At the LDA level, parallel-stacked bilayer H-MoTe2 sliding from AbA BcB to AbA CaC (stacking order: bottom → top, anions: uppercase) (remark: not checked against measurements) shows an energy of a shear domain wall (Frenkel-Kontorova model) of 1.053 eV/nm, an energy of a tensile domain wall (Frenkel-Kontorova model) of 1.674 eV/nm and a width of a tensile domain wall (Frenkel-Kontorova model) of 4.87 nm.
According to LDA, a parallel InSe bilayer along the AbbA BccB → AbbA CaaC sliding path (under +4% biaxial strain, stacking listed bottom to top, anions in uppercase) (remark: not checked against measurements) has an energy of a shear domain wall (Frenkel-Kontorova model) of 0.772 eV/nm, an energy of a tensile domain wall (Frenkel-Kontorova model) of 1.219 eV/nm and a width of a tensile domain wall (Frenkel-Kontorova model) of 4.38 nm.
At the r2SCAN+rVV10 level, anti-aligned bilayer ZrSe2 under interlayer sliding (initial stacking AbC AcB, final stacking AbC BaC) (under -4% biaxial strain, stacking listed bottom to top, anions in uppercase) (remark: not checked against measurements) shows an energy of a shear domain wall (Frenkel-Kontorova model) of 0.663 eV/nm, an energy of a tensile domain wall (Frenkel-Kontorova model) of 1.086 eV/nm and a width of a tensile domain wall (Frenkel-Kontorova model) of 7.73 nm.
At the rev-vdW-DF2 level, anti-aligned bilayer PtS2 under interlayer sliding (initial stacking AbC AcB, final stacking AbC BaC) (under -2% biaxial strain, stacking listed bottom to top, anions in uppercase) (remark: not checked against measurements; sensitive to the choice of valence shells) shows an energy of a shear domain wall (Frenkel-Kontorova model) of 0.858 eV/nm, an energy of a tensile domain wall (Frenkel-Kontorova model) of 1.474 eV/nm and a width of a tensile domain wall (Frenkel-Kontorova model) of 5.15 nm.
At the rev-vdW-DF2 level, a parallel bilayer of WS2 sliding from AbA BcB to AbA CaC stacking (at +2% biaxial strain, sites lettered from the bottom, anions in capitals) (remark: not checked against measurements; sensitive to the choice of valence shells) shows an energy of a shear domain wall (Frenkel-Kontorova model) of 0.956 eV/nm, an energy of a tensile domain wall (Frenkel-Kontorova model) of 1.522 eV/nm and a width of a tensile domain wall (Frenkel-Kontorova model) of 6.21 nm.
At the LDA level, 2L MoS2 (R-type, AbA BcB → AbA CaC sliding) (4 GPa out-of-plane compression, bottom-to-top site notation, anions capitalized) (remark: not checked against measurements) shows an energy of a shear domain wall (Frenkel-Kontorova model) of 1.675 eV/nm, an energy of a tensile domain wall (Frenkel-Kontorova model) of 2.696 eV/nm and a width of a tensile domain wall (Frenkel-Kontorova model) of 3.67 nm.
At the LDA level, 2L MoSe2 (R-type, AbA BcB → AbA CaC sliding) (0.5 GPa out-of-plane compression, bottom-to-top site notation, anions capitalized) (remark: not checked against measurements) shows an energy of a shear domain wall (Frenkel-Kontorova model) of 1.146 eV/nm, an energy of a tensile domain wall (Frenkel-Kontorova model) of 1.822 eV/nm and a width of a tensile domain wall (Frenkel-Kontorova model) of 5.03 nm.
According to optB86b-vdW, an antiparallel bilayer of HfS2 sliding from AbC AcB to AbC BaC stacking (at +4% biaxial strain, sites lettered from the bottom, anions in capitals) (remark: not checked against measurements; sensitive to the choice of valence shells) has an energy of a shear domain wall (Frenkel-Kontorova model) of 0.645 eV/nm, an energy of a tensile domain wall (Frenkel-Kontorova model) of 0.961 eV/nm and a width of a tensile domain wall (Frenkel-Kontorova model) of 6.76 nm.